Simulation summary

C11b AlCr2 (space group I4/mmm), Be(Al), sublattice concentration 1/9; BLYP (remark: doubtful: it includes the strain energy of another functional's geometry); substitution energy 0.78 eV